First-principles data

According to HISS, carbon at the aluminum position complexed with a vacancy on the oxygen sublattice (C_Al–V_O) in alpha-Al2O3 (spin-polarized, total moment 1 μB at charge state -2 and 0 μB at charge state -3, not the lowest-energy structure but a metastable one at charge state -2) (remark: it has rearranged away from the named sites; the same atoms are lower as another defect; one charge is never the lowest (negative U); a lower electronic state was found; the carrier changes its orbital on the way; one vibration describes it poorly; such barriers missed their lab check, and real ones can be far lower) has a classical electron capture barrier at charge -2 from the configuration coordinate diagram of 0.18 eV.
At the r2SCAN level, lutetium at the hafnium position complexed with lutetium at the hafnium position (Lu_Hf–Lu_Hf) in monoclinic HfO2 (spin magnetic moments of 1 and 0 μB in charge states +1 and 0, respectively) (remark: one charge would lose its carrier to a band; the host also self-traps holes; from an extrapolated curve; such barriers missed their lab check, and real ones can be far lower) shows a classical hole trapping barrier from configuration-coordinate potential energy curves, defect charge 0 before capture of 0.20 eV and a non-radiative hole-capture barrier by Marcus theory, starting from charge state 0 of 0.21 eV.